Q: What does LAK on r2SCAN geometries give for an O atom (bonded to 4 In; 3.85 Å from the defect) at interstitial H (charge +1; as a hydroxyl; nearest metals Ga at 2.4 Å, In at 2.6 Å, Ga at 2.8 Å, Ga at 2.9 Å and In at 3.0 Å) in In-Ga-O in the amorphous phase (In:Ga at. ratio 2:1) (remark: such values missed their lab check; a learned potential made the glass; the sign means little, as η is near 1)?
A: The nuclear quadrupole coupling constant C_Q of ¹⁷O is 1.57 MHz.

Task: estimate the PBEsol on HSE06 geometries result for Al on La's site next to interstitial O in hexagonal La2O3 (P-3m1) (charge +1, spin 1/2, about C1 symmetry, nucleus: La with 7 O at 2.34 to 2.82 Å, 5.02 Å from the atom with the most spin).
Answer: Voronoi spin population of the atom 0.003 electrons

Q: What does r2SCAN+rVV10 give for a C atom (bonded to 3 H and C; one of 2 alike) of intact adsorbed AlMe2(OiPr) on Si(100)(2×1) with 0.5 ML NH₂ and 0.5 ML H paired on each dimer, with NH₂ confined to one side of the row (adsorption density 0.85 nm⁻²)?
A: The C–H bond length is 1.09 Å, the d(C–C) is 1.52 Å and the perpendicular height above the outermost heavy atom of the adsorbate-free substrate is 3.4 Å.

Q: What does harmonic transition-state theory on optB88-vdW//rev-vdW-DF2 give for the reaction Zr(C2H5)CpCl2* → ZrCpCl2* + C2H5* on Al-terminated D023-ZrAl3(110) (remark: the same calculation in rev-vdW-DF2 missed its lab check on barriers)?
A: The 300 °C reverse rate constant per site at unit coverages, log10(k/s⁻¹) is 6.8.

Q: What does ωB97M-V/SMD//B3LYP-D4 give for the second transition state in the aqueous cleavage of the Ga-O bond of Ga(OH)2(H2O)-OIn(OH)2(H2O) (a cluster model of an oxide of In, Ga, Zn or Sn, such as IGZO or ITO) by H2O2 (keeping its O-O bond) (3 further explicit waters, etchant at 1 mol/L, a path on which the metal first binds the new group; at this point: Ga-O breaks)?
A: The Wiberg bond index of the Ga–O bond to the leaving group is 0.13.

Q: What does DFT (r2SCAN) give for monolayer Al₂Se₂Te in the α-In₂Se₃ structure with atomic sequence Se–Al–Te–Al–Se from bottom to top (relaxed from a polar starting structure with the fourfold-coordinated metal at the bottom and the sixfold-coordinated one on top) (remark: not checked against measurements; another form is lower than the polar one)?
A: The lattice const. is 3.852 Å, the thickness t between the top and bottom planes of atoms is 6.54 Å, the z of the middle anion minus the mean metal z is 0.378 Å, the out-of-plane polarization P_2D (positive upward) is -15.12 pC/m and the electric potential of the vacuum above relative to the vacuum below is -1.707 V.

Q: What does DFT-PBEsol give for a C interstitial defect (Cᵢ) in zinc-blende InP (F4̄3m) (neutral charge state, spin magnetic moment 2 μ_B)?
A: The distance between C and its nearest P neighbour is 1.69 Å, the radial force constant of the shortest C–P pair is 25.5 eV/Å², the distance between C and its nearest In neighbour is 2.18 Å, the radial force constant of the shortest C–In pair is 8.8 eV/Å², the d(C–In) for the 2nd closest In atom is 2.21 Å and the C–In stretching force constant for the 2nd nearest In atom is 7.3 eV/Å².

Q: What does ωB97M-V//ωB97X-D3(BJ) give for the homogeneous gas reaction Sn(CH₃)₄ + SiF₂ → Sn(SiF₂CH₃)(CH₃)₃ (bond insertion) (remark: this method missed its lab check on activation energies)?
A: The 298 K activation enthalpy for the singlet channel measured from the separated-reactant asymptote is 82.6 kJ/mol.

Task: estimate the rev-vdW-DF2 on r2SCAN+rVV10 geometries result for the reaction Nb-O + NH3 → Nb-NH2 + H-O of one molecule with one Nb-O bond in amorphous phase of Nb₂O₅ (site selected as typical, Nb–O distance 2 Å, first shell of 6 O for the attacked Nb and 2 Nb for the leaving O, Nb–O–Nb = 148°) (remark: barely checked against measurements; a learned potential made the glass; other bonds change too; probably about 0.2 eV too low, to judge by coupled cluster on molecules; the search is unsure in glasses with a metal; the attacked bond doesn't fully break).
Answer: saddle-point energy (isolated molecule + pristine glass taken as zero) 1.49 eV

Task: estimate the hybrid DFT (HSE06) result for a vacancy of O next to a vacancy of O in rutile GeO2 (P42/mnm) (charge +1, spin 1/2, about C2h symmetry, nucleus: Ge with 4 O at 1.86 to 1.97 Å, with the most spin, mean of 2 alike) (remark: the isotropic part lacks core polarization).
Answer: smallest-magnitude principal value of the ⁷³Ge hyperfine tensor -576 MHz, principal HFCC A(⁷³Ge), intermediate in magnitude -578 MHz and principal component of A(⁷³Ge) with the largest absolute value -599 MHz

Q: What does hybrid DFT (HSE06) give for the Al–Al complex (AlHf–AlHf) in HfO₂ (Pca2₁) (charge -1, spin 1/2, about C1 symmetry, nucleus: Al with 5 O at 1.87 to 2.18 Å, part of the defect, 2.73 Å from the atom with the most spin) (remark: this charge is never the stable one; the electron may be partly the host's own)?
A: The e²qQ/h of ²⁷Al is 6.52 MHz, the electric field gradient asymmetry parameter is 0.25, the Voronoi spin population of the atom is -0.001 electrons, the integrated s spin density inside the atomic PAW sphere is -0.001 electrons and the integrated p spin density inside the atomic PAW sphere is -0.001 electrons.

Q: What does r2SCAN+rVV10 give for the band of the rock of CH3 bonded to Si (mixed with the symmetric Si-O stretch of O bonded to two Si; the highest in wavenumber of 3 such; 2 modes per cell) at the reacting site after the step O-H* + O-SiMe2(NMe2)* → (O)2SiMe2* + HNMe2 (earlier: SiMe2(NMe2)2 binds at O-H and loses NMe2 as HNMe2) on amorphous SiO₂ surface model (OH coverage = 4.1 nm⁻²) (1.5 nm² per periodic cell) (remark: one small patch, and a learned potential made the glass; the product may have lower forms)?
A: The weight of the assigned motion in the band is 52 %.

Task: estimate the HSE06 on r2SCAN geometries result for an O atom (bonded to 1 Ga and 3 Zn; 3.44 Å from the defect) at an O vacancy (charge +2; the missing O was bonded to 2 Ga and 1 Zn; nearest metals Ga at 1.8 Å, Zn at 1.9 Å, Ga at 2.7 Å, In at 3.1 Å and Zn at 3.1 Å) in amorphous InGaZnO_x (In/Ga/Zn molar ratio 1/3/6) (remark: such values missed their lab check; a learned potential made the glass).
Answer: nuclear quadrupole coupling constant C_Q of ¹⁷O -2.66 MHz

Q: What does r2SCAN ΔSCF on r2SCAN+rVV10 geometries give for a C atom (bonded to H and 2 C, and to 3 Ru of the surface; one of 2 alike) of intact adsorbed NiCp2 on clean Ru(0001) surface (adsorption density 0.99 nm⁻²) (remark: not checked against measurements; partly dissociated, with a bond stretched by over 18%)?
A: The C 1s BE shift from C with 4 bonded H neighbors in CH₄ vapor (WF of the adsorbate-free surface added) is -1.16 eV, the initial-state C 1s binding energy shift (vs. C bound to 4 H in gaseous CH₄, work function of the adsorbate-free surface added) is 3.15 eV and the final-state (FS) term of the C 1s CLS (ref. C bound to 4 H in CH₄ gas, adsorbate-free surface WF added) is -4.31 eV.

Task: estimate the optB86b-vdW on r2SCAN geometries result for Irᵢ migration in Ti₂N (P4₂/mnm) (remark: not checked against measurements; a lower, disordered structure isn't counted).
Answer: activation energy for migration in the [001] direction 0.48 eV, migration barrier in all three dimensions 2.17 eV and dissolution energy of Ir at the rate-limiting saddle point (reference: bulk iridium) 4.28 eV

Q: What does DFT (r2SCAN) give for an O atom (bonded to 3 In; to 4 In without the defect; 2.61 Å from the defect) at an O vacancy (charge +2; the missing O was bonded to 2 In and 1 Zn; nearest metals Zn at 1.5 Å, In at 2.1 Å, Zn at 2.7 Å, In at 2.9 Å and Zn at 3.1 Å) in amorphous In-Zn oxide (In:Zn = 2:1) (remark: such values missed their lab check; a learned potential made the glass)?
A: The nuclear quadrupole coupling constant C_Q of ¹⁷O is 2.39 MHz and the quadrupolar asymmetry parameter η_Q is 0.64.